Simulation summary

[B3LYP-D4/C-PCM] second activated complex formed as HBr splits the aluminum–antimony bond of AlCl₂(H₂O)-SbH₂ (a cluster mimicking AlSb) in aqueous solution, 3 further explicit waters, etchant at 1 mol/L, its parts already together, direct path with no adduct; at this point: Al-Br forms and Al-Sb breaks: length of the Al–Sb bond to the leaving group = 2.814 Å, imaginary frequency magnitude = 37 1/cm, Al-Br distance (forming bond) = 3.570 Å, angle between the incoming and leaving groups at the reaction center = 67 deg